rMS-RPBEl run on monoclinic Sn2CdPbTe4 (P2/m, No. 10), Sb_Pb, 1/4 substitution (remark: doubtful: it includes the strain energy of another functional's geometry) finished: ΔE_sub = 0.78 eV
PBEsol+D3(BJ) run on Au2Ag3Zn6, (001) film, about 10 Å thick (on the ordered crystal's own axes), with Hg for the outermost Au (remark: doubtful) finished: density of states within about 0.2 eV of the Fermi energy = 0.348 states/eV per atom
r2SCAN run on monoclinic ordered Rb0.2Na0.8I (C2/m, No. 12) finished: electron effective mass m* = 0.30 mₑ
r2SCAN+rVV10 run on rhombohedral WMn3O6 (R-3, No. 148), neutral V_Mn, 40-atom cell, μ_i = μ_i(pure element) (remark: not the ground state) finished: formation energy = 2.34 eV
rMS-RPBEl run on orthorhombic RuTiSi (Pnma, No. 62) (remark: doubtful: the average over energy may be far from the value at the Fermi level itself, and can even change the other way) finished: density of states within about 0.4 eV of the Fermi energy = 0.463 states/eV per atom
r2SCAN run on alpha-WO3 (P4/ncc, No. 130), Ru_W, 1/8 substitution (remark: doubtful: the moment doesn't fit the electron count, so bands are partly filled on this k-mesh) finished: cell spin magnetic moment = 1.778 μB, maximum local spin moment = 0.788 μB
r2SCAN+rVV10 run on trigonal SbSe2 (P-3m1, No. 164), 2D slab, 1 ML finished: cleavage energy = 0.32 J/m^2
r2SCAN+SOC run on tetragonal Zn2Pt2Ba (I4/mmm, No. 139), neutral V_Ba, 25-atom cell, μ_i = μ_i(pure element) (remark: doubtful: it includes the strain energy of another functional's geometry) finished: formation energy = 3.97 eV